With DFT-LDA, we obtain for HfVO₄ (I4₁md) (remark: doubtful: it includes the strain energy of another functional's geometry) a formation enthalpy of -3.2 eV per atom.

Calculations on Sb substituting for Se (next to 3 Cd and 1 Hg) in Cd4Hg3S5Se2 (Cm) (1 in 6) with r2SCAN meta-GGA yield a length of lattice vector a of 7.317 Å, a unit-cell parameter b of 4.224 Å, a c lattice constant of 24.45 Å, an average nearest-neighbor distance at the 4-coordinate dopant site of 2.726 Å and a change in cell volume per atom of 0.903 %.

Calculations on a (0001)-oriented film of EuHg₃ (about 8 Å thick, with La for the outermost Eu) with HSE06 hybrid DFT yield a vacuum work function of 3.7 eV.

With DFT (PBEsol), we obtain for neutral V_Sn (next to 1 Ge and 3 Si) in ordered Sn₀.₁₂₅Ge₀.₃₁₂₅Si₀.₅₆₂₅ (P1) (32-atom cell, from the pure elements) a formation enthalpy of 1.5 eV.

Calculations on Ti₃AuAl₂ (Cmmm) with PET-MAD-S 1.6 (machine-learned potential) yield an arithmetic mean of the Voigt and Reuss shear moduli of 72.00 GPa, a Hill Young's modulus E_H of 182.2 GPa, a Poisson's ratio (Voigt–Reuss–Hill average) of 0.265, a polycrystalline P-wave velocity of 5.748 km s⁻¹, a polycrystalline transverse sound velocity of 3.248 km s⁻¹ and an elastic-constant Debye temperature T_D of 426.8 K.

Calculations on ScInW₂O₈ (P3̄m1) with r2SCAN+rVV10 yield a calculated widest gap in the density of states around E_F of 3.322 eV and a calculated HOMO-LUMO energy gap ΔE_HL of 3.322 eV.

Calculations on a RuPt₄Pd₃(1 0 0) slab (I4/mmm) (9.7 Å film) with HSE06 hybrid DFT (remark: doubtful: it includes the strain energy of another functional's geometry) yield a surface energy of 2.0 J/m2.

With r2SCAN meta-GGA, we obtain for Y₅Fe₂ (C2/c) a near-Fermi-level density of states (DOS, window half-width ≈ 0.4 eV) of 1.025 states/eV per atom.